Task: estimate the r2SCAN result for Pt2ZrIn in No. 59.
Answer: density of states at the Fermi level with spin-orbit coupling 0.54 per eV per atom

Q: What does r2SCAN+rVV10 give for TeSeF in No. 2?
A: The density of states at the Fermi level with spin-orbit coupling is 0.04 per eV per atom.

Q: What does r2SCAN give for Pd4Pt3Ga in No. 12?
A: The density of states at the Fermi level with spin-orbit coupling is 1.08 per eV per atom.

Task: estimate the r2SCAN result for Ti6Co5Pt in No. 71.
Answer: density of states at the Fermi level with spin-orbit coupling 0.68 per eV per atom and atomization energy per atom with SOC 5.18 eV atom⁻¹

Task: estimate the r2SCAN result for Pt4Ag7 in Cm.
Answer: density of states at the Fermi level with spin-orbit coupling 0.43 per eV per atom

Q: What does r2SCAN give for CaIrGa5 in No. 123?
A: The density of states at the Fermi level with spin-orbit coupling is 0.29 per eV per atom.

Q: What does r2SCAN give for Rb2PaW3O12 in R-3m?
A: The density of states at the Fermi level with spin-orbit coupling is 0.34 per eV per atom.

Q: What does r2SCAN give for Sr4Pt2Au in No. 166?
A: The density of states at the Fermi level with spin-orbit coupling is 0.59 per eV per atom.